DFT results

Calculations on TiNbSi4 (P-1) with vdW-DF (remark: doubtful: it includes the strain energy of another functional's geometry) yield an enthalpy of mixing ΔH_mix from the Cmcm end members NbSi2 and TiSi2 of 3.301 meV/atom.